The recoil ejection of H from the surface of H-modified Si(100) (3.4 H atoms/nm² added to the clean p(2×2) buckled-dimer surface) (T = 0 K, cell area A = 1.18 nm², E_recoil = 3.7 eV, outward and ⊥ surface, outermost H bound to 1 surface Si, single trajectory) was studied in r2SCAN molecular dynamics, where its force pulling the H back (at 2.14 fs) equals 2.89 eV/Å, its force pulling the H back (at 4.94 fs) equals 2.37 eV/Å, its force pulling the H back (at 9.13 fs) equals 0.80 eV/Å and its force pulling the H back (at 15.1 fs) equals 0.34 eV/Å.

The recoil ejection of H from the surface of initially bare Cu(111), then modified (added H: 1.5 per nm²) (kick along the outward normal to the H atom, which has 3 H-Cu bonds to the surface and is outermost, 0.66 nm² cell at 0 K, one trajectory after a recoil of 2.719 eV) was studied in r2SCAN molecular dynamics, where its force pulling the H back (at 2.43 fs) equals 1.66 eV/Å, its force pulling the H back (at 5.37 fs) equals 1.85 eV/Å, its force pulling the H back (at 9.68 fs) equals 0.83 eV/Å and its force pulling the H back (at 15.17 fs) equals 0.35 eV/Å.

Within r2SCAN molecular dynamics, the recoil ejection of H from the surface of Si0.5Ge0.5(100), with OH on each dimer's Si and H on its Ge, on alternate sides of the row (kick along the outward normal to the H atom, which has 1 H-Ge bond to the surface and lies 0.64 Å below the highest atom, 1.22 nm² cell at 0 K, one trajectory after a recoil of 3.315 eV) is found to have a force pulling the H back (at 2.26 fs) of 2.58 eV/Å, a force pulling the H back (at 5.22 fs) of 2.09 eV/Å, a force pulling the H back (at 9.55 fs) of 0.72 eV/Å and a force pulling the H back (at 15.58 fs) of 0.32 eV/Å.